## Al3Zn2 (No. 71)
GGA-PBEsol results
volume per atom: 15.5 A^3/atom

## In4SSe2Te (No. 160), neutral Te vacancy (VTe), 32 atoms per supercell
HSE06@PBE results
computed max. energy gap near E_F: 0.682 eV
computed electronic gap between occupied and empty levels: 0.682 eV

## IrMoO4 (No. 14)
GGA-PBEsol results
volume per atom: 10.9 A^3/atom

## Pb3Se2Te (No. 139)
GGA-PBEsol results
lattice constant a: 4.407 Å
c: 18.64 Å
calculated density: 8.322 g cm⁻³
nearest-neighbor distance averaged over all atoms: 3.052 Å
separation of the closest pair of atoms: 3.027 Å

## Li2NbO6Ta (11-20) (No. 148), 5.2 Å slab
AM05 results
ionization energy: 6.76 eV

## perovskite BaS3Zr
r²SCAN results
remark: doubtful
directional harmonic mean hole mass ⟨1/m_h*⟩⁻¹: 0.406 m0

## BCoNi (010) (No. 46), 9.8 Å slab
r²SCAN results
remark: doubtful: it includes the strain energy of another functional's geometry
specific surface energy: 2.98 J m⁻²

## chalcopyrite AlCuSe2 (110), 7.9 Å slab
HSE03 results
computed E_g^dir: 2.446 eV
lab value: bulk AlCuSe2 (I-42d): band gap 2.6 eV